Formula	Space group	System	Theory	Remark	Result
Ru<sub>2</sub>Ir<sub>2</sub>CuAl<sub>3</sub>	I-4m2, #119	Ge<sub>Al</sub> (site 2 of 2), 16.7% Ge-doped	DFT-PBEsol	-	cell length a 4.202 angstrom; lattice parameter c 11.90 angstrom; ⟨d<sub>NN</sub>⟩ (dopant site, 8-fold coordination) 2.560 angstrom; relative change in volume per atom 0.246 %
TiMg	Pm-3m	-	DFT-PBEsol	-	theoretical bandgap 0.00 eV
Mn<sub>2</sub>NiCuSb<sub>2</sub>	P-4m2, #115	-	DFT-PBEsol	-	DOS within ~0.4 eV of E<sub>F</sub> 0.389 states/eV per atom; spin polarization near E<sub>F</sub> -4.89 %; maximum local spin moment 3.811 Bohr magnetons
hexagonal-diamond Ge	P6<sub>3</sub>/mmc, #194	(0001)-oriented surface, 9.9 Å thick hydrogen-passivated film	rSCAN	-	surface formation energy with respect to the bulk and H<sub>2</sub> molecules 0.266 J m⁻²
Ba<sub>3</sub>In<sub>2</sub>O<sub>6</sub>	I4/mmm, #139	F<sub>O</sub> (next to 1 In), 16.7% F-doped	DFT (LDA)	doubtful	total spin moment per cell 0.000 Bohr magnetons; maximum local spin moment 0.000 Bohr magnetons
InGaAlAs<sub>3</sub>	Imm2, #44	(010)-oriented surface, slab thickness = 8.3 Å	DFT-PBE	-	surface energy per unit area 0.55 J m⁻²
β-Si<sub>3</sub>N<sub>4</sub>	-	(0001)-oriented surface, slab thickness = 4.3 Å	HSE06@PBE	-	ionization energy 6.69 eV
PbSnSSe	R3m	Bi substituting for Pb, 1 in 7	vdW-DF2	-	theoretical energy gap between occupied and unoccupied states 0.000 eV